CaPt3As2 (space group Imma) | DFT-r2SCAN | formation energy -0.54 eV per atom
MgFe4MoO8 (space group P-1) | r2SCAN+U | formation energy -1.90 eV per atom
Hf4TaNb3O18 (space group P1) | r2SCAN+rVV10 | formation energy -3.40 eV per atom
K2SnF6 (space group Fm-3m), nonmagnetic calculation | DFT-r2SCAN | formation energy -2.94 eV per atom
K2InBi (space group P41) | DFT-r2SCAN | formation energy -0.39 eV per atom
Na2AgI4 (space group Cm) | DFT-r2SCAN | formation energy -0.92 eV per atom
double perovskite Ba2YBiO6 (space group Fm-3m) | DFT-PBE | formation energy -2.41 eV per atom
GaCr3S6 (space group R3) | DFT-r2SCAN | formation energy -0.93 eV per atom
LiBeN (space group P21/c) | DFT-r2SCAN | formation energy -1.00 eV per atom
CsSbF6 (space group R-3m) | PBE0 | formation energy -2.67 eV per atom
SrCdPF (space group P4/nmm) | DFT-r2SCAN | formation energy -2.02 eV per atom
Nb2Ir2GaAs (space group I-42d) | DFT-r2SCAN | formation energy -0.71 eV per atom